{"formula": "monoclinic Ga4Al2P3As3", "sg": "Cm", "xc": "SevenNet-0 (machine-learned potential)", "bulk modulus [GPa]": 71}
{"formula": "monoclinic Al4P3As", "sg": "Pm", "xc": "PET-OMat-S (machine-learned potential)", "bulk modulus [GPa]": 78}
{"formula": "YLuSe2F2", "sg": "R-3m", "xc": "PET-MAD-S 1.6 (machine-learned potential)", "bulk modulus [GPa]": 73}
{"formula": "rhombohedral WHfLiNaO6", "sg": "R3", "xc": "PET-OMat-S (machine-learned potential)", "bulk modulus [GPa]": 110}
{"formula": "hexagonal NbNaSeS", "sg": "P-6m2", "xc": "PET-MAD-S 1.6 (machine-learned potential)", "bulk modulus [GPa]": 71}
{"formula": "YScInN3", "sg": "Imm2", "xc": "MACE-MPA-0 (machine-learned potential)", "bulk modulus [GPa]": 172}
{"formula": "tetragonal RbCsBr2", "sg": "P4/mmm", "xc": "SevenNet-l3i5 (machine-learned potential)", "bulk modulus [GPa]": 14}
{"formula": "NaLiTa2O6", "sg": "R3", "xc": "SevenNet-l3i5 (machine-learned potential)", "bulk modulus [GPa]": 104}
{"formula": "cubic WMoNa4O8", "sg": "F-43m", "xc": "PBEsol", "bulk modulus [GPa]": 55}
{"formula": "orthorhombic Al6NbTi", "sg": "Cmmm", "xc": "PET-OMAD-S (machine-learned potential)", "bulk modulus [GPa]": 108}
{"formula": "Li", "sg": "Im-3m", "xc": "r2SCAN+D3(BJ)", "bulk modulus [GPa]": 14, "observed": "bulk modulus = 11.5 GPa (compressibility)"}
{"formula": "Ti2AgCu", "sg": "P4mm", "xc": "PET-OMAD-S (machine-learned potential)", "bulk modulus [GPa]": 128}
{"formula": "triclinic Zr3HfO4S2Te2", "sg": "P1", "xc": "MACE-MPA-0 (machine-learned potential)", "bulk modulus [GPa]": 114}
{"formula": "cubic TiSrO3", "xc": "LDA+U", "bulk modulus [GPa]": 200, "observed": "bulk modulus = 174 GPa (cubic perovskite, adiabatic)"}
{"formula": "trigonal ZnSiN2", "sg": "P3m1", "xc": "PBE", "bulk modulus [GPa]": 168}
{"formula": "orthorhombic Sn4Cu3Au", "sg": "Cmce", "xc": "PBEsol", "bulk modulus [GPa]": 90}